Calculated properties

| Formula | Symmetry | Case | Method | Remark | ΔEf [eV atom⁻¹] |
|---|---|---|---|---|---|
| HfSnPtS6 | P312 | sheet, 1 layer | HSE | doubtful: it includes the strain energy of another functional's geometry | -0.83 |